Computed values

clean monoclinic HfO2(-111), ordered monolayer of the sulfonic acid C6H6O3S (R-SO3H → RSO3* + H*, R = phenyl, H* on a surface anion) by r2SCAN+rVV10 on rev-vdW-DF2 geometries (remark: this kind of calculation missed its lab check) => most favorable packing density by energy per molecule (2.29 or 4.58) 2.29 molecules/nm²
electron-impact ion-pair formation from gas-phase FSO3H giving HOSFO⁺ and O⁻, parent molecule: fluorosulfonic acid by r2SCAN-D4//ωB97X-D3(BJ) (remark: not checked against measurements) => minimum energy thermochemically required for the reaction at 0 K 13.89 eV
O-atom loss on electron ionization of gaseous RhOCl2 (products: RhCl2⁺ + O + 2 e⁻) by r2SCAN-D4//ωB97X-D3(BJ) (remark: not checked against measurements; a ground state's spin is unsure) => minimum energy thermochemically required for the reaction at 0 K 13.73 eV
amorphous Si3N4, one H2 molecule, at one cell's bottleneck, centred 1.38 Å from the nearest atom of the undisturbed glass, closest contact H to N 1.92 Å by PBE0-D3(BJ) on r2SCAN+rVV10 geometries (remark: not checked against measurements; a learned potential made the glass; for the intact gas, which may also react with the glass; the gas reacts beyond the saddle) => activation energy of permeability (peak of the lowest-barrier path across the glass, gas-phase reference) 2.47 eV, activation energy for diffusion, from the most stable site to the top of the easiest path through the glass 2.52 eV
a 2-atom Rh cluster on fluorinated α-Al2O3(0001), with 15.3 bridging F per nm², lowest flat-lying form by r2SCAN+rVV10 (remark: the flat form isn't level) => d_min(Rh-Rh) in the cluster 2.21 Å, shortest adsorbate–F(surface) distance 2.74 Å, cluster charge by Bader (QTAIM) partitioning 0.06 e, cluster-projected net spin moment, Hirshfeld scheme 4.0 μB, E_adh, frozen free-cluster reference (positive = bound) 0.31 eV
InCp adsorbed on bare Cu(111), coverage 1.14 per nm², intact by r2SCAN+rVV10 => surface deformation energy 0.01 eV, adsorbate strain energy (distortion/interaction analysis) 0.09 eV, adsorbate-surface interaction energy relative to the deformed fragments -1.65 eV, E_ads,nl (nonlocal dispersion part of the adsorption energy) -0.44 eV
HfF4 + SiH2Cl2 → HfHF3 + SiHCl2F ligand-exchange transition state in the gas phase, step 2 of 2 along the singlet reaction coordinate by ωB97X-D3(BJ) => absolute value of the imaginary frequency 57 cm⁻¹, q_Hirshfeld (first reactant fragment) -0.11 e
interstitial C at the coincidence interface of B20 CoSi(001) with Ti-terminated TiN(111), Γ = 1/1.15 atoms/nm², 6:15 interface supercell, twisted by 0°, TiN lattice strained 1.5% and -2.4% by PBEsol (remark: the same calculation in r2SCAN missed its lab check; an idealized interface, with no sites tried inside the TiN; the interface was relaxed in a higher electronic state; the conductor would break within itself first) => Rice-Wang change in work of separation per solute atom, solute on the TiN fracture surface (negative if embrittling) -0.14 eV
gaseous Zr(NMe2), name: (dimethylamido)zirconium by B2GP-PLYP-D3(BJ)//ωB97X-D3(BJ) (remark: not checked against measurements; a ground state's spin is unsure) => first vertical ionization energy 5.71 eV, adiabatic ionization potential with rearrangement of the cation 5.65 eV, EA_v 0.22 eV
AlCl on the Al/Ir-terminated (110) surface of IrAl by rev-vdW-DF2 => nearest surface Ir distance from adsorbate Al 2.45 Å, shortest Al(adsorbate)–Al(surface) bond length 2.89 Å, d(Al–Cl) in the adsorbate 2.10 Å
O vacancy near the monoclinic-ZrO2(001)/amorphous-SiO2 interface, 1.5 Å into monoclinic ZrO2 from interface 1, site bonded to 3 Zr by HSE06 (remark: one site in one model; this method missed its lab check) => Fermi level above the amorphous SiO2 VBM at which charge states 0 and -1 have equal formation energy 5.44 eV, energy from the 0/-1 transition level up to the amorphous SiO2 CBM 2.03 eV
methylated amorphous SiO2 as a model for SiOCH, with 2.8 Si–CH3 nm⁻² and 1.4 OH nm⁻², reaction O-H* + RuCp2 → O-Ru(C5H5)* + CpH (RuCp2 = bis(cyclopentadienyl)ruthenium) at a full inhibitor layer of (dimethylamino)trimethylsilane (bound by SiMe3(NMe2) + H* → SiC3H9* + C2H7N; 0.7 per nm²), 10 Pa gas pressure, 1.45 nm² cell by transition-state theory on HSE06-D3(BJ)//r2SCAN+rVV10 (remark: not checked against measurements; one patch of a glass that a learned potential made; the slab may have a lower form; with estimated vibrations) => Arrhenius activation energy Ea with the adsorbed state as initial state, T = 250 °C 2.63 eV, log10 of the forward rate constant from the adsorbed state (s⁻¹) at 250 °C -13.4, log10 of the back-reaction rate constant in s⁻¹ at 250 °C 7.4, Arrhenius activation energy of the gaseous product's desorption step, 250 °C 1.19 eV, log10[k_des(product) (s⁻¹)] at 250 °C 7.1, log10 of the reactive sticking probability at 250 °C -24.4